Compound; Space group; System; Theory; Remark; Result; experiment
C10H18; P21/c; at 0.5 GPa; r2SCAN+D3(BJ); doubtful; harmonic mean of the directional hole effective masses 2.296 m₀; -
6H-SiC; -; +5.4% shear strain between [11-20] and [1-100]; DFT (LDA); -; harmonic mean of the directional hole effective masses 0.666 m₀; unstrained SiC (6H, P63mc): hole mass 1 m_e
monoclinic ZnSr2O2Cl2; C2/m; -; DFT (LDA); -; harmonic mean of the directional hole effective masses 2.166 m₀; -
monoclinic cesium gallium selenide (CsGaSe3); Cc; -; DFT-PBEsol; -; harmonic mean of the directional hole effective masses 1.281 m₀; -
triclinic lanthanum tantalum oxide (La4Ta2O11); P-1; -; DFT-r2SCAN; doubtful; harmonic mean of the directional hole effective masses 2.659 m₀; -
monoclinic gallium aluminum phosphide (Ga2AlP3); Cm; -; DFT-r2SCAN; -; harmonic mean of the directional hole effective masses 0.266 m₀; -
monoclinic NS3F; Pc; -; SOGGA11; doubtful; harmonic mean of the directional hole effective masses 3.512 m₀; -
1T-SnSe2; P-3m1; +0.75% biaxial strain in the (10-10) plane; MS-PBEl; doubtful; harmonic mean of the directional hole effective masses 0.453 m₀; -
tetragonal ZnAuAgSiS4; I-4; +2% biaxial strain in the (001) plane; DFT-HSE06; doubtful; harmonic mean of the directional hole effective masses 1.035 m₀; -
C3H3N7O3; P-1; -; r2SCAN+D3(BJ); doubtful; harmonic mean of the directional hole effective masses 3.976 m₀; -
trigonal ordered ZnS0.5Se0.25Te0.25; P3m1; -1% uniaxial strain along [0001]; rev-vdW-DF2; doubtful: the gap is so narrow that the bands may be inverted; harmonic mean of the directional hole effective masses 0.245 m₀; -
triclinic C6H4ClNO2; P-1; -; rVV10; doubtful; harmonic mean of the directional hole effective masses 3.801 m₀; -
C6H5FN2; P-1; at 1.5 GPa; r2SCAN+D4; doubtful; harmonic mean of the directional hole effective masses 4.220 m₀; -
trigonal calcium tin telluride (CaSn2Te3); P-3m1; -1% biaxial strain in the (0001) plane; GLLB-SC; -; harmonic mean of the directional hole effective masses 0.162 m₀; -
monoclinic S2As2O9; P21/c; -; optB88-vdW; -; harmonic mean of the directional hole effective masses 2.931 m₀; -
TiSnS4; P-4m2; -; DFT-r2SCAN; -; harmonic mean of the directional hole effective masses 0.616 m₀; -
monoclinic thallium lead bromide (Tl2PbBr4); C2/m; -; GLLB-SC; -; harmonic mean of the directional hole effective masses 0.610 m₀; -
orthorhombic Pb2SnTeO4Br2; Amm2; +2.4% biaxial strain in the (100) plane, other dimensions held; DFT-PBEsol; -; "harmonic mean of the directional hole effective masses 1.113 m₀; strain energy 7.314 meV atom⁻¹; average of the two in-plane principal stresses (tension taken as positive) 2.318 GPa"; -
Cs2BaPb2Te4; C2/m; +3.6% shear strain between [001] and [010]; DFT (LDA); doubtful; harmonic mean of the directional hole effective masses 0.913 m₀; -
monoclinic C10H8N2; P21/c; at 1.5 GPa; DFT (LDA); doubtful; harmonic mean of the directional hole effective masses 3.267 m₀; -
hexagonal SrHOCl; P63mc; +0.75% biaxial strain in the (11-20) plane; MS-PBEl; doubtful; harmonic mean of the directional hole effective masses 4.775 m₀; -
tetragonal SnZrLaKO6; I-4; +2% biaxial strain in the (110) plane; DFT-r2SCAN; -; "harmonic mean of the directional hole effective masses 1.709 m₀; average of the two in-plane principal stresses (tension taken as positive) 6.392 GPa"; -
tetragonal ordered Si0.125Ge0.875; P-4m2; at 6 GPa; DFT-PBEsol; doubtful: the gap is so narrow that the bands may be inverted; harmonic mean of the directional hole effective masses 0.104 m₀; -
pyrite-type GeN2; -; -2% uniaxial strain along [111]; DFT-PBEsol; doubtful; harmonic mean of the directional hole effective masses 0.487 m₀; -
tetragonal ZnNa2GeTe4; I-4; on the lattice of Na2ZnSnTe4; DFT-PBEsol; doubtful: it relaxed to a cell whose proportions differ from the given one's by over 8%; harmonic mean of the directional hole effective masses 0.372 m₀; -
Ca3N2; P63/mmc; -; DFT-PBEsol; -; "harmonic mean of the directional hole effective masses 1.615 m₀; median of the energy distribution of optical transitions 4.204 eV"; -
3R-MoSe2; -; -2% uniaxial strain along [0001]; LAK; -; harmonic mean of the directional hole effective masses 0.870 m₀; MoSe2 (phase not stated): hole mass 0.75 m_e (monolayer, spin-resolved, heavier of two spin-split valence bands)
ScInN2; Cm; -; DFT-PBEsol; doubtful; harmonic mean of the directional hole effective masses 0.501 m₀; -
monoclinic ordered Cs0.5K0.5IO3; Pm; -0.75% biaxial strain in the (001) plane; vdW-DF-cx; -; harmonic mean of the directional hole effective masses 0.903 m₀; -
hexagonal barium tin oxide (BaSn3O4); P-62c; -; r2SCAN+rVV10; -; harmonic mean of the directional hole effective masses 0.836 m₀; -
trigonal Lu2Ge2O5; P-3m1; -; DFT-PBEsol; -; harmonic mean of the directional hole effective masses 1.570 m₀; -
monoclinic CdLi2SiS2Se2; Cc; -; DFT (LDA); -; harmonic mean of the directional hole effective masses 0.848 m₀; -